At the PET-OMat-S (machine-learned potential) level, Al3CuNi (space group #156) shows a Voigt–Reuss–Hill shear modulus of 78.50 GPa, an E_VRH of 193.3 GPa, an elastic stiffness c11 of 221.8 GPa, an elastic stiffness c12 of 77.10 GPa, an elastic stiffness c13 of 51.64 GPa and an elastic stiffness c33 of 274.4 GPa.